Computed values

Q: What does r²SCAN give for tetragonal Ca3YCo8P8 in P4/mmm, tetragonal?
A: The formation energy is -0.90 eV atom⁻¹.

Task: estimate the r²SCAN result for hexagonal Fe3Al2Ge in P63/mmc, hexagonal.
Answer: formation energy -0.14 eV atom⁻¹